Simulation summary

## Sn2AuCoHf2(11-20) surface [R3m, #160], film thickness 8.8 Å
GGA-PBEsol results
vacuum work function: 4.38 eV

## Co2Fe2Mn(010) surface [Imm2, #44], film thickness 5.2 Å
GGA-PBEsol results
remark: doubtful
vacuum work function: 4.79 eV

## Sb2Te3 [Pnma, #62]
HSE06@PBE results
calculated band-gap energy: 0.60 eV
experiment: Sb2Te3 (rhombohedral, R-3m): band gap = 0.3 eV

## Zr2GeSiO8 [Cmm2, #35], neutral V_O defect (site 3 of 4), calculated in a cell of 24 atoms
HSE06@PBE results
calculated largest Eg near the Fermi energy: 3.747 eV
calculated energy of the lowest unoccupied state relative to the highest occupied state: 3.747 eV

## NiCo5 [P2/m, #10]
LDA results
remark: doubtful: it includes the strain energy of another functional's geometry
heat of formation: 0.02 eV/atom

## Ge3N4 [P31c], neutral N vacancy (site 2 of 4), 28-atom cell
LDA results
remark: doubtful
total spin magnetic moment of the cell: 0.378 μB
maximum site-projected spin moment: 0.067 μB

## B2NP(11-20) surface [R3m, #160], film thickness 5.8 Å
GGA-PBE results
calculated minimum direct band gap: 1.154 eV

## Ni2CoSi6(001) surface [Immm, #71], film thickness 17.1 Å
PET-OMat-S (machine-learned potential) results
E_surf: 1.32 J m⁻²

## SnCuO2 [P4mm, #99]
PBE+D3(BJ) results
density of electronic states g(E) within roughly 0.2 eV on either side of the Fermi level: 0.452 states/eV per atom
average Fermi velocity: 3.311 10⁵ m/s

## ZrCoBi [F-43m]
GGA-PBEsol results
heat of formation: -0.50 eV/atom

## CaK2C2O6 [C2/m, #12]
LDA results
calculated largest Eg near the Fermi energy: 4.213 eV
calculated energy of the lowest unoccupied state relative to the highest occupied state: 4.213 eV

## NbTiCN [P-6m2, #187], Mn_Ti defect (next to 5 N), Mn doping level: 11.1%
GGA-PBEsol results
density of electronic states g(E) within roughly 0.4 eV on either side of the Fermi level: 0.456 states/eV per atom
spin polarisation in the vicinity of the Fermi level: -7.62 %
total spin magnetic moment of the cell: 3.049 μB
maximum site-projected spin moment: 2.779 μB

## AgCrSSe [R3m], As substituting for Se, 1 in 7
PET-OMat-S (machine-learned potential) results
energy of substitution: 0.80 eV

## ordered Sn0.5Si0.5O2(100) surface [P-421m, #113], film thickness 9.1 Å
RPBE results
EA: 5.32 eV

## FeRu [Fd-3m], (001) surface, 7.3 Å film
r²SCAN+rVV10 results
remark: not the ground state
spin polarisation in the vicinity of the Fermi level: 1.80 %
maximum site-projected spin moment: 2.992 μB

## In2CO [R3m, #160]
GGA-PBEsol results
remark: doubtful
average Fermi velocity: 3.667 10⁵ m/s

## PdPt3Si4 [Pm, #6], neutral Pd_Si defect (site 3 of 4), 32-atom supercell, elemental reference states
MACE-MPA-0 (machine-learned potential) results
ΔEf: 0.58 eV

## Al3CoRhRu(010) surface [Amm2, #38], film thickness 8.3 Å
r²SCAN results
vacuum work function: 4.79 eV

## V2O5, film with its surfaces parallel to the (010) planes, thickness ~12 Å, S replacing the outermost O atoms
HSE06 results
calculated band-gap energy: 2.05 eV

## Na2Se3(110) surface [Cmc21, #36], film thickness 17.3 Å
GGA-PBEsol results
EA: 4.03 eV

## Ga3AsSb2(100) surface [I-4m2, #119], film thickness 8.4 Å
AM05 results
ionization potential: 4.42 eV

## perovskite NaSbO3 [Pnma]
HSE06@PBE results
calculated minimum direct band gap: 2.992 eV
experiment: NaSbO3 (ilmenite, R-3): band gap = 3.6 eV

## AlInS3(10-10) surface [R-3, #148], film thickness 3.7 Å
HSE06@PBE results
calculated band-gap energy: 2.97 eV

## BiLiSe2 [R-3m, #166], neutral Se_Bi defect, 28-atom supercell, elemental reference states
PBE+D3(BJ) results
remark: doubtful: it includes the strain energy of another functional's geometry
ΔEf: 2.71 eV